Simulation summary

Calculations on CuGeSiP3 [Cm] with HSE yield a calculated minimum vertical gap between the valence and conduction bands of 0.42 eV, a ρ_calc of 3.83 g/cm^3 and an energy relative to competing phases of 8 meV per atom.
Calculations on Sr2AlSbO6 [Fm-3m] with r²SCAN yield a ρ_calc of 5.94 g/cm^3, an energy relative to competing phases of -26 meV per atom and a cohesive energy of the solid of 5.44 eV per atom.
Calculations on NbV5C3(010) surface [C2/m] with r²SCAN+rVV10 yield a specific surface energy of 3.10 J m-2.
Calculations on Zr8O3N2(101) surface [C2/m] with r²SCAN yield a specific surface energy of 1.68 J m-2.
Calculations on Ti7WCo16Ge8 [Fm-3m] with r²SCAN yield a highest magnetic moment on any atom of 1.27 Bohr magnetons, a Js of 0.53 T, a spin polarization ratio at the Fermi energy (absolute value) of 100 % and a min(E_non-FM) − EFM of 160 meV per magnetic atom.
Calculations on YTiNbO6 [P21/c] with r²SCAN yield a bulk modulus B of 165 GPa.
With r²SCAN, we obtain for PtSn7W8O32 [C2] a net magnetization of 0.00 Bohr magnetons per atom.
Calculations on RhGeTe4 [P2/m] with a learned potential, on slabs that it relaxed and DFT didn't yield an area-weighted surface energy of the Wulff shape (MLIP-relaxed slabs, no DFT relaxation) of 0.52 J m-2, a relative area of the predominant {hkl} family on the equilibrium crystal shape (ECS), from MLIP-optimized slabs without DFT reoptimization of 38 %, a flatness of the Wulff polyhedron based on surface slabs relaxed only with a machine-learned force field of 1.74, a Wulff shape elongation (MLIP-relaxed slabs, no DFT relaxation) of 1.09 and an equilibrium morphology sphericity (slabs optimised by ML potential, not by DFT) of 0.87.